Task: estimate the r2SCAN meta-GGA result for the (11-24) surface of CaCuSb (P63/mmc).
Answer: ionization energy 3.87 eV

Task: estimate the r2SCAN meta-GGA result for a (100) slab of KBaGdWO6 (F-43m).
Answer: ionization energy 4.34 eV

Task: estimate the r2SCAN meta-GGA result for a (10-14) slab of BaCd(CO3)2 (R-3).
Answer: ionization energy 5.88 eV

Q: What does r2SCAN meta-GGA give for the (100) surface of GeIrS (P21/c)?
A: The ionization energy is 5.59 eV.

Task: estimate the r2SCAN+rVV10 result for a (110) slab of Ga2SbP (I-42d).
Answer: ionization energy 5.10 eV

Q: What does r2SCAN+rVV10 give for the (100) surface of rock-salt SrS (Fm-3m)?
A: The ionization energy is 4.77 eV.

Q: What does r2SCAN meta-GGA give for a (0001) slab of MnGeO3 ilmenite?
A: The ionization energy is 4.09 eV.

Task: estimate the r2SCAN meta-GGA result for a (112) slab of CuAu-ordered InGaP2.
Answer: ionization energy 5.46 eV

Q: What does r2SCAN meta-GGA give for a (010) slab of Ca2AlF7 (Pnma)?
A: The ionization energy is 9.21 eV.

Task: estimate the r2SCAN meta-GGA result for a (110) slab of AgMg2InS4 (Pmn21).
Answer: ionization energy 6.12 eV

Task: estimate the r2SCAN+U result for a (01-12) slab of HgNiF6 (R-3) (no spin).
Answer: ionization energy 10.02 eV

Q: What does r2SCAN+U give for a (001) slab of SrNi2(PO4)2·2H2O (C2/m)?
A: The ionization energy is 6.92 eV.

Q: What does r2SCAN meta-GGA give for a (010) slab of Zn2GeSiN4 (Pmn21)?
A: The ionization energy is 5.25 eV.

Q: What does r2SCAN meta-GGA give for a (010) slab of double perovskite Ca3WO6?
A: The ionization energy is 6.03 eV.

Q: What does r2SCAN meta-GGA give for the (001) surface of CuAl3As2Se2 (P-4m2)?
A: The ionization energy is 6.00 eV.

Task: estimate the r2SCAN meta-GGA result for a (10-11) slab of Zr6CI12 (R-3).
Answer: ionization energy 4.26 eV

Task: estimate the r2SCAN+rVV10 result for a (11-20) slab of Zn4Se3S (R3m).
Answer: ionization energy 6.03 eV

Q: What does r2SCAN+rVV10 give for a (011) slab of BaY2ZnO5 (Pnma)?
A: The ionization energy is 4.63 eV.

Q: What does r2SCAN+rVV10 give for a (0001) slab of CsPrS2 (P63/mmc) (remark: 4f levels left out)?
A: The ionization energy is 2.26 eV.

Task: estimate the r2SCAN meta-GGA result for a (131) slab of Ba2YAs3 (C2/m).
Answer: ionization energy 2.98 eV

Q: What does r2SCAN meta-GGA give for the (010) surface of Hg2ZnSe3 (Imm2)?
A: The ionization energy is 5.66 eV.

Task: estimate the r2SCAN meta-GGA result for a (21-1) slab of CaBiTaO5 (P21/c).
Answer: ionization energy 6.34 eV

Q: What does r2SCAN+rVV10 give for the (100) surface of Bi2Te3 (Pnma)?
A: The ionization energy is 5.20 eV.
When Bi2Te3 (R-3m) is measured, the ionisation energy is 5.3 eV (photoemission threshold).

Q: What does r2SCAN+rVV10 give for the (20-1) surface of Ho2O3 (C2/m) (remark: 4f levels left out)?
A: The ionization energy is 6.57 eV.